Calculated properties

DFT (r2SCAN) run on MgFe2RuO6 (R3) finished: net magnetic moment per magnetic atom with unconstrained spin directions = 0.67 μ_B
DFT (r2SCAN) run on Fe7GaAl4 (P-3m1) finished: highest magnetic moment on any atom = 2.63 μ_B, μ_0M_s = 1.29 T, modulus of the electron spin polarization P(EF) = 52 %, energy advantage of parallel spin alignment over the best alternative arrangement = 23 meV per magnetic atom
DFT (r2SCAN) run on Sc2MoO6 (P-31m) finished: ρ = 3.90 g cm⁻³, E_compound − E_competing phases = 235 meV per atom, crystal binding energy relative to isolated atoms = 6.29 eV/atom
r2SCAN+rVV10 run on Ru2IrO7 (Cc) finished: net magnetization = 0.0 μB/atom
diffusion Monte Carlo on cohesion (with LDA's fixed nodes) run on (ClO2F)(ClOF3) (Pnma) finished: E_coh (DMC) = 1.83 eV/atom
r2SCAN+U run on Co2RuO4 (Imma) finished: net magnetization = 0.0 μB/atom
DFT-PBEsol run on Ti4NbAl (P3m1) finished: bulk modulus = 130 GPa
DFT (r2SCAN) run on Cs3AgI2 (0001) surface (P-3m1) finished: work function Φ = 2.4 eV
r2SCAN with spin-orbit coupling in second variation run on Mn4AsPo3 (P-6m2) finished: orbital magnetic moment of the most magnetic atom (r2SCAN) = 0.078 μ_B
a learned potential, on a structure that the potential relaxed and DFT didn't run on Hf2Fe2In (P4/mbm) finished: MLIP-relaxed volume (no DFT relaxation) = 17.32 Å^3/atom, formation energy from a machine-learning potential on its own relaxed structure without DFT relaxation = -0.153 eV/atom, MLIP energy above competing phases (MLIP-relaxed structure, no DFT relaxation) = 119 meV per atom
r2SCAN+rVV10 run on Cs2MnGaO4(OH)4 (I-4) finished: ΔEf = -1.5 eV/atom
DFT (r2SCAN) run on Pd3InSi4 (P-1) finished: ρ = 6.61 g cm⁻³, E_compound − E_competing phases = 71 meV per atom, crystal binding energy relative to isolated atoms = 4.52 eV/atom, density of states at the Fermi level = 0.23 per eV per atom